DFT results

formula; space group; system; method; remark; result
amorphous InGaZnO4 quenched at 3 K/ps; -; "In atom (neighbours O at 2.12, 2.12, 2.19 and 2.20 Å; H at 1.81 Å; nearest metal Zn at 3.21 Å; 1.81 Å from the defect) at an O vacancy holding two H (charge 0; as two H on metals; the missing O was bonded to 3 Ga; nearest metals Ga at 1.6 Å, Ga at 2.1 Å, Ga at 2.8 Å, Ga at 2.9 Å and Zn at 3.3 Å)"; HSE06 on r2SCAN geometries; "such values missed their lab check, which had only other elements; a learned potential made the glass; includes a lasting rearrangement of the glass"; "¹¹⁵In quadrupolar coupling constant C_Q 226 MHz; EFG asymmetry parameter η 0.75"
otherwise adsorbate-free Si(001)-(2×1); -; "reaction SiHCl* → SiCl* + H* (decomposition of an adsorbed fragment; the group's H moves to a surface Si atom that is bonded to its site) bridging neighbouring atoms of two dimers in one row (Si and Si), cell cross-section 2.36 nm² parallel to the surface"; HSE06-D3(BJ)//r2SCAN+rVV10; not checked against measurements; ΔE_r (product at best site found) -0.38 eV
substrate-free ultrathin HfO2 film (polar orthorhombic Pmn21 parent phase, (011) orientation, 3 cation layers); -; hkl for a 3.4 × 5.1 × 3.8 Å cell, adsorbate-free, P+ and P− faces assigned as cut; r2SCAN+rVV10; "not checked against measurements; the film left that phase as it relaxed, and what it became depends on the search"; "mean QTAIM charge of the cations in cation plane 1 from the surface at the positive end of the polarization 2.63 e; mean QTAIM charge of the cations in cation plane 2 from the surface at the positive end of the polarization 2.67 e; mean QTAIM charge of the cations in cation plane 3 from the surface at the positive end of the polarization 2.63 e"
beta-Si3N4; -; interstitial C (C_i), C1 geometry, q = -2; RPBE at r2SCAN's lattice; -; C-N bond distance at the defect site 1.505 Å
a proton bound to N at the 180° domain wall on (10-10) in wurtzite AlN; -; the zigzag inversion boundary IDB*, charge +1, one defect per 185 Å² of wall, wall moving held flat; r2SCAN on r2SCAN+rVV10 geometries; "not checked against measurements; the path didn't fully converge; uncorrected for its images' field, which can attract the wall"; "barrier to the wall stepping through the defect in the more favorable direction 5.042 eV; harder-direction activation barrier for a domain-wall step across the defect 5.788 eV; overall energy barrier for the domain wall to pass the defect, easier direction 6.549 eV; ΔE_barrier for the DW to pass the defect, overall, harder direction 6.656 eV"
amorphous SiO2 with 4.1 OH/nm²; -; "band of the skeletal bend at CH bonded to two C (mixed with the skeletal bend at C bonded to two C and Si; the 3rd highest in wavenumber of 3 such; one mode per cell) at the reacting site after the step O-H* + SiPh(OMe)3 → O-SiPh(OMe)2* + MeOH, cell covering 1.5 square nanometres"; PBEsol; "not checked against measurements; one small patch, and a learned potential made the glass; the product may have lower forms; rough, from few k-points"; I_IR per cell (in-plane, x + y) 0.8 km/mol
TaP; I41md; free-standing 0.5 nm thick (100) film, 3 atomic layers; RPBE on rescaled r2SCAN geometries; -; electronic density of states at the Fermi energy, N(E_F) 0.640 states/(eV atom)
amorphous Al2O3 with 7.2 OH per nm²; -; "reaction MoCl5 → MoCl4* + Cl* at a full inhibitor layer of hexafluoroacetylacetone (enol) (bound by Hhfac + OH* → C5HO2F6* + H2O; 2.7 per nm²), 1.11 nm² cell, gas at 10 Pa"; transition-state theory on r2SCAN+rVV10; "not checked against measurements; a product has no bond to the surface, and might desorb; a surface atom is drawn up, over an unknown barrier; an unconfirmed saddle; one patch of a glass that a learned potential made; other bonds change too; the product can fall back, so it assumes a further step that takes 1 s; the slab has a lower form; with estimated vibrations"; "log10 of net reaction events per site per second at 250 °C, disregarding competing reactions -16.1; log10 of net reaction events per site per second at 400 °C, disregarding competing reactions -13.2; log10 of net reaction events per site per second at 550 °C, disregarding competing reactions -12.9"